Crystal	Symmetry	System	Method	Average nearest-neighbor distance [Å]	Slab thickness d between the centres of the outermost atoms [Å]	Minimum atomic pair distance r_min [Å]
(100) V6Mo surface	C2/m	thickness t = 8.9 Å	DFT-r2SCAN	2.453	7.611	2.278
(11-20) TaNb2WC4 surface	R3m	thickness t = 4.7 Å	DFT-r2SCAN	2.132	3.200	2.062